DFT results

At the r2SCAN level, AgCd2(BO3)2 in P-1 shows a calculated band gap of 0.71 eV.
According to r2SCAN+U, monoclinic Fe₄Mn₄Ca₃Sr₅O₂₄ in #8 has a nearest-neighbour bond length d(Fe–O) of 1.87 angstrom, a nearest-neighbour bond length d(Mn–O) of 1.88 angstrom, a nearest-neighbour bond length d(Ca–O) of 2.41 angstrom and a nearest-neighbour bond length d(Sr–O) of 2.48 angstrom.
At the r2SCAN level, RhHg2 in P4/mmm shows an abs. cross section per particle volume (small sphere in water, 400–700 nm) of 25 μm²/μm³ and an abs. cross section per particle volume (small sphere in water, 700–1350 nm) of 8.3 μm²/μm³.
According to r2SCAN, monoclinic SnAg₃I₂F₆ in #12 has a magnetic moment at the I site of 0.08 μ_B.
At the r2SCAN+rVV10 level, tetragonal Ag₃MgSr₂Sb₄ in #115 shows a modulus of rigidity (G) of 21.0 GPa, a Young modulus of 56.0 GPa, a Poisson's ratio ν of 0.34, a density ρ of 6.36 g/cm3, a bulk modulus of elasticity of 56.5 GPa and a universal anisotropy index A^U of 0.24.
According to r2SCAN, orthorhombic Zn₃La₂Ge in #25 has a Zn–Zn nearest-neighbor distance of 2.48 angstrom, a nearest-neighbour bond length d(Zn–Ge) of 2.54 angstrom, a nearest-neighbour bond length d(La–Ge) of 3.24 angstrom and a nearest-neighbour bond length d(La–Zn) of 3.25 angstrom.
At the r2SCAN shifted to the HSE06 gap level, monoclinic MoYN₃ in #11 shows a long-wavelength limit of the optical refractive index n_∞ of 2.76, an ε_∞ of 7.59, an index of refraction at 589 nm of 3.11, a long-wavelength Δn of 0.211, a birefringence Δn at 589 nm of 0.443 and an E_onset (direct absorption, α = 1/μm) of 1.98 eV.
According to r2SCAN, TaH2 in Fm-3m has a spectral position of the reflectivity minimum of 480 nm and a dip reflectance of 41 %.
At the r2SCAN level, orthorhombic Sc₄C₂S in #63 shows an ω_p of 1.87 eV, an RMS Fermi velocity of 2.43 ×10⁵ m/s, a resistivity–mean free path product (ρλ) of 36.1 ×10⁻¹⁶ Ω m², a plasma frequency along the direction where it is lowest of 1.35 eV, a largest principal plasma frequency of 2.52 eV and a ρλ along the most favorable axis of 20.8 ×10⁻¹⁶ Ω m².
At the r2SCAN level, tetragonal Ca₈H₂As₄O in #139 shows a band gap E_g neglecting spin-orbit coupling (r2SCAN) of 1.52 eV.
At the r2SCAN level, orthorhombic Pt₂Ni₃ in #43 shows a total magnetic moment per atom of 0.65 μB per atom.
According to r2SCAN, monoclinic Be₂BaH₆ in #15 has a m_e* (DOS) of 0.62 mₑ, a N_C (300 K) of 1.2e+19 cm⁻³, an energy separation to the next conduction band of 0.87 eV, an effective mass of holes of 1.6 mₑ, a hole density-of-states effective mass of 2.9 mₑ and a VB effective density of states at room temperature of 1.3e+20 cm⁻³.